DFT results

Ti₃W₅ (C2, No. 5)
functional: DFT (r2SCAN)
average distance from the Ti site to its 8 nearest neighbors: 2.772 Å